Calculated properties

triclinic C$_{21}$H$_{15}$BrN$_{2}$S (P$\bar{1}$, #2)
functional: r2SCAN+rVV10
main component V$_{zz}$ of the EFG tensor at S: 15.9 ×10²¹ V/m²
sulfur electric field gradient (EFG) asymmetry parameter: 0.62
size of the S NMR quadrupolar coupling C$_{Q}$: 26.7 MHz
highest pure quadrupole resonance frequency of sulfur: 14.2 MHz
main component V$_{zz}$ of the EFG tensor at Br: 80.5 ×10²¹ V/m²
bromine electric field gradient (EFG) asymmetry parameter: 0.02

orthorhombic GaS$_{3}$Y (Ama2, #40)
functional: r2SCAN+rVV10
main component V$_{zz}$ of the EFG tensor at Y: 2.58 ×10²¹ V/m²
yttrium electric field gradient (EFG) asymmetry parameter: 0.49
main component V$_{zz}$ of the EFG tensor at Ga: 4.50 ×10²¹ V/m²
gallium electric field gradient (EFG) asymmetry parameter: 0.46
size of the Ga NMR quadrupolar coupling C$_{Q}$: 18.6 MHz
highest pure quadrupole resonance frequency of gallium: 9.63 MHz

monoclinic Ag$_{3}$In (C2/m, #12)
functional: DFT (r2SCAN)
main component V$_{zz}$ of the EFG tensor at In: 2.50 ×10²¹ V/m²
indium electric field gradient (EFG) asymmetry parameter: 0.13
size of the In NMR quadrupolar coupling C$_{Q}$: 46.6 MHz
highest pure quadrupole resonance frequency of indium: 7.75 MHz

triclinic C$_{16}$H$_{13}$Cl$_{3}$N$_{2}$O$_{3}$S (P$\bar{1}$, #2)
functional: r2SCAN+rVV10
main component V$_{zz}$ of the EFG tensor at S: 16.2 ×10²¹ V/m²
sulfur electric field gradient (EFG) asymmetry parameter: 0.43
size of the S NMR quadrupolar coupling C$_{Q}$: 27.1 MHz
highest pure quadrupole resonance frequency of sulfur: 14.0 MHz

monoclinic Cl$_{6}$Ge$_{2}$Sn (C2/c, #15)
functional: r2SCAN+rVV10
main component V$_{zz}$ of the EFG tensor at Sn: -13.3 ×10²¹ V/m²
tin electric field gradient (EFG) asymmetry parameter: 0.07
main component V$_{zz}$ of the EFG tensor at Ge: -11.0 ×10²¹ V/m²
germanium electric field gradient (EFG) asymmetry parameter: 0.49
size of the Ge NMR quadrupolar coupling C$_{Q}$: 52.3 MHz
highest pure quadrupole resonance frequency of germanium: 8.54 MHz

FeRu6P4 (P-6m2)
functional: DFT (r2SCAN)
main component V$_{zz}$ of the EFG tensor at Fe: -4.14 ×10²¹ V/m²
iron electric field gradient (EFG) asymmetry parameter: 0.00

ScTaGa (P4/nmm)
functional: DFT (r2SCAN)
main component V$_{zz}$ of the EFG tensor at Sc: -2.38 ×10²¹ V/m²
scandium electric field gradient (EFG) asymmetry parameter: 0.00
size of the Sc NMR quadrupolar coupling C$_{Q}$: 12.7 MHz
highest pure quadrupole resonance frequency of scandium: 2.72 MHz
main component V$_{zz}$ of the EFG tensor at Ta: -1.96 ×10²¹ V/m²
tantalum electric field gradient (EFG) asymmetry parameter: 0.00

orthorhombic CuPtSr$_{2}$ (Amm2, #38)
functional: DFT (r2SCAN)
main component V$_{zz}$ of the EFG tensor at Cu: -4.51 ×10²¹ V/m²
copper electric field gradient (EFG) asymmetry parameter: 0.93
size of the Cu NMR quadrupolar coupling C$_{Q}$: 24.0 MHz
highest pure quadrupole resonance frequency of copper: 13.6 MHz

tetragonal B$_{2}$Nb$_{2}$V (P4/mbm, #127)
functional: DFT (r2SCAN)
main component V$_{zz}$ of the EFG tensor at Nb: -1.91 ×10²¹ V/m²
niobium electric field gradient (EFG) asymmetry parameter: 0.22
size of the Nb NMR quadrupolar coupling C$_{Q}$: 14.8 MHz
highest pure quadrupole resonance frequency of niobium: 2.46 MHz
main component V$_{zz}$ of the EFG tensor at V: 1.28 ×10²¹ V/m²
vanadium electric field gradient (EFG) asymmetry parameter: 0.00

orthorhombic AgIn$_{4}$Sr (Cmcm, #63)
functional: DFT (r2SCAN)
main component V$_{zz}$ of the EFG tensor at Sr: 2.53 ×10²¹ V/m²
strontium electric field gradient (EFG) asymmetry parameter: 0.02
size of the Sr NMR quadrupolar coupling C$_{Q}$: 18.6 MHz
highest pure quadrupole resonance frequency of strontium: 3.11 MHz
main component V$_{zz}$ of the EFG tensor at Ag: 0.49 ×10²¹ V/m²
silver electric field gradient (EFG) asymmetry parameter: 0.29

orthorhombic Mg$_{2}$Rh$_{3}$Y$_{3}$Zn (Amm2, #38)
functional: DFT (r2SCAN)
main component V$_{zz}$ of the EFG tensor at Mg: -0.74 ×10²¹ V/m²
magnesium electric field gradient (EFG) asymmetry parameter: 0.56
size of the Mg NMR quadrupolar coupling C$_{Q}$: 3.55 MHz
highest pure quadrupole resonance frequency of magnesium: 1.01 MHz
main component V$_{zz}$ of the EFG tensor at Zn: 2.69 ×10²¹ V/m²
zinc electric field gradient (EFG) asymmetry parameter: 0.23

trigonal Ge$_{2}$LaNi$_{2}$Y (P$\bar{3}$m1, #164)
functional: DFT (r2SCAN)
main component V$_{zz}$ of the EFG tensor at La: -9.50 ×10²¹ V/m²
lanthanum electric field gradient (EFG) asymmetry parameter: 0.00
size of the La NMR quadrupolar coupling C$_{Q}$: 47.3 MHz
highest pure quadrupole resonance frequency of lanthanum: 10.1 MHz
main component V$_{zz}$ of the EFG tensor at Y: -1.86 ×10²¹ V/m²
yttrium electric field gradient (EFG) asymmetry parameter: 0.00